Calculated properties

DFT (r2SCAN) run on monoclinic silver bismuth oxide (Ag₂BiO₄) (C2/c) finished: ρ_calc = 8.71 g/cm^3, energy relative to the most stable decomposition products = 3 meV per atom, E_coh per atom = 3.33 eV/atom
r²SCAN+rVV10 run on tetragonal RbIn₉As₈Te₂ (I4̄m2) finished: ρ_calc = 5.48 g/cm^3, energy relative to the most stable decomposition products = 11 meV per atom, E_coh per atom = 3.16 eV/atom
DFT (r2SCAN) run on tetragonal intermetallic LiFe₂Ir₄Ga (I4₁/amd) finished: ρ_calc = 15.10 g/cm^3, energy relative to the most stable decomposition products = 19 meV per atom, E_coh per atom = 5.58 eV/atom, DOS(EF) = 0.31 per eV per atom
r²SCAN+rVV10 run on tetragonal intermetallic Ta₈SnBi (P4mm) finished: ρ_calc = 14.71 g/cm^3, energy relative to the most stable decomposition products = 123 meV per atom, E_coh per atom = 7.23 eV/atom, DOS(EF) = 0.87 per eV per atom
DFT (r2SCAN) run on orthorhombic ordered Ba₀.₂₅Sr₀.₇₅Al₂ (Pmm2) finished: ρ_calc = 3.32 g/cm^3, energy relative to the most stable decomposition products = 9 meV per atom, E_coh per atom = 3.30 eV/atom, DOS(EF) = 0.14 per eV per atom
DFT-PBEsol run on triclinic barium bismuth oxide (BaBiO₃) (P1̄) finished: ρ_calc = 7.83 g/cm^3, energy relative to the most stable decomposition products = 54 meV per atom, DOS(EF) = 0.07 per eV per atom; vs measured: BaBiO3 (orthorhombic): density = 7.88 g/cm³
DFT (r2SCAN) run on tetragonal silver bismuth fluoride (Ag₅BiF₈) (I4̄m2) finished: ρ_calc = 7.21 g/cm^3, energy relative to the most stable decomposition products = 7 meV per atom, E_coh per atom = 3.26 eV/atom
r²SCAN+rVV10 run on Th3Sc3Hf4Pt7Au3Pb7Sn3 (R3m) finished: ρ_calc = 12.51 g/cm^3, energy relative to the most stable decomposition products = 47 meV per atom, E_coh per atom = 5.68 eV/atom
r²SCAN+rVV10 run on Cs2Rb2CaIn2As4 (Pccm) finished: ρ_calc = 4.22 g/cm^3, E_coh per atom = 2.80 eV/atom
DFT (r2SCAN) run on rhombohedral copper hafnium tantalum oxide (Cu₃HfTa₃O₁₂) (R3̄) finished: ρ_calc = 8.41 g/cm^3, energy relative to the most stable decomposition products = 19 meV per atom, E_coh per atom = 6.49 eV/atom, DOS(EF) = 0.28 per eV per atom
DFT (r2SCAN) run on orthorhombic Mg₂OS (Pmmn) finished: ρ_calc = 2.90 g/cm^3, energy relative to the most stable decomposition products = 68 meV per atom, E_coh per atom = 4.56 eV/atom
DFT (r2SCAN) run on triclinic lutetium yttrium silver oxide (Lu₆Y₅AgO₁₈) (P1̄) finished: ρ_calc = 7.28 g/cm^3, energy relative to the most stable decomposition products = 118 meV per atom, E_coh per atom = 6.80 eV/atom
r²SCAN+rVV10 run on Ba2TaAs3 (Pnma), no spin finished: ρ_calc = 6.00 g/cm^3, E_coh per atom = 4.76 eV/atom
r²SCAN+U run on Al3VO6 (P21/m) finished: ρ_calc = 3.84 g/cm^3, energy relative to the most stable decomposition products = 28 meV per atom
DFT (r2SCAN) run on tetragonal actinium zinc oxide (Ac₂ZnO₄) (P4₂/ncm) finished: ρ_calc = 9.22 g/cm^3, energy relative to the most stable decomposition products = 21 meV per atom, E_coh per atom = 5.84 eV/atom
DFT (r2SCAN) run on cubic palladium boride (Pd₃B₂) (Ia3̄) finished: ρ_calc = 8.86 g/cm^3, energy relative to the most stable decomposition products = 174 meV per atom, E_coh per atom = 5.00 eV/atom, DOS(EF) = 0.22 per eV per atom
DFT (r2SCAN) run on Tl2U2O7 (Imma) finished: ρ_calc = 8.55 g/cm^3, energy relative to the most stable decomposition products = -43 meV per atom, E_coh per atom = 5.85 eV/atom
hybrid DFT (HSE06) run on monoclinic HfGe₇O₁₆ (P2) finished: ρ_calc = 3.87 g/cm^3, energy relative to the most stable decomposition products = 67 meV per atom
DFT (r2SCAN) run on tetragonal yttrium aluminum silicide (Y₂AlSi₂) (P4/mbm) finished: ρ_calc = 4.28 g/cm^3, energy relative to the most stable decomposition products = 9 meV per atom, E_coh per atom = 5.00 eV/atom, DOS(EF) = 0.28 per eV per atom
DFT (r2SCAN) run on CoNi12Ga2Sb (P4/mmm) finished: ρ_calc = 9.36 g/cm^3, energy relative to the most stable decomposition products = 25 meV per atom, E_coh per atom = 4.45 eV/atom, DOS(EF) = 0.85 per eV per atom
DFT (r2SCAN) run on Gd2Bi4O9 (I4/m) finished: ρ_calc = 7.65 g/cm^3, energy relative to the most stable decomposition products = 34 meV per atom, E_coh per atom = 4.95 eV/atom
DFT (r2SCAN) run on monoclinic ordered W₀.₅Mo₁.₅C (Pc) finished: ρ_calc = 11.05 g/cm^3, energy relative to the most stable decomposition products = 20 meV per atom, E_coh per atom = 6.79 eV/atom, DOS(EF) = 0.52 per eV per atom
DFT (r2SCAN) run on tetragonal yttrium nitride (Y₁₃N₁₅) (P4/nmm) finished: ρ_calc = 5.33 g/cm^3, energy relative to the most stable decomposition products = 24 meV per atom, E_coh per atom = 6.28 eV/atom
DFT (r2SCAN) run on rhombohedral SrCa₃P₂I₂ (R3̄m) finished: ρ_calc = 3.48 g/cm^3, energy relative to the most stable decomposition products = 13 meV per atom, E_coh per atom = 3.80 eV/atom
r²SCAN+rVV10 run on tetragonal intermetallic SrBi₂ (P4/mmm), without spin polarization finished: ρ_calc = 7.46 g/cm^3, E_coh per atom = 2.99 eV/atom, DOS(EF) = 0.438 per eV per atom
r²SCAN+rVV10 run on orthorhombic C₂N₂Se (Cmce) finished: ρ_calc = 2.16 g/cm^3, energy relative to the most stable decomposition products = 731 meV per atom, E_coh per atom = 4.83 eV/atom
r²SCAN+rVV10 run on orthorhombic barium tin nitride (BaSnN₂) (P2₁2₁2₁) finished: ρ_calc = 6.48 g/cm^3, energy relative to the most stable decomposition products = 49 meV per atom, E_coh per atom = 4.32 eV/atom
r²SCAN+rVV10 run on rhombohedral Th₂CAs (R3̄m) finished: ρ_calc = 9.98 g/cm^3, energy relative to the most stable decomposition products = 5 meV per atom, E_coh per atom = 6.89 eV/atom, DOS(EF) = 0.45 per eV per atom
DFT (r2SCAN) run on tetragonal chromium silicide (Cr₂Si) (I4/mcm) finished: ρ_calc = 5.41 g/cm^3, energy relative to the most stable decomposition products = 98 meV per atom, E_coh per atom = 3.97 eV/atom, DOS(EF) = 0.76 per eV per atom
DFT (r2SCAN) run on Ti12Mo4N15 (Fmm2) finished: ρ_calc = 6.39 g/cm^3, energy relative to the most stable decomposition products = 36 meV per atom, E_coh per atom = 6.43 eV/atom, DOS(EF) = 0.44 per eV per atom
r²SCAN+rVV10 run on cubic Sr₂Sb₂O₇ (Fd3̄m) finished: ρ_calc = 5.98 g/cm^3, energy relative to the most stable decomposition products = 80 meV per atom, E_coh per atom = 5.00 eV/atom
DFT-PBEsol run on orthorhombic Sc₃SbTe (Pnma) finished: ρ_calc = 5.45 g/cm^3, energy relative to the most stable decomposition products = 55 meV per atom, DOS(EF) = 0.89 per eV per atom